Computed values

a symmetric Σ7 (321)[-111] tilt grain boundary in NiAl (CsCl structure) decorated with Mn on Al sites (1.09 solute atoms per nm²) was studied in LDA, where its m_Mn, magnetic moment of the Mn solute equals 3.36 Bohr magnetons.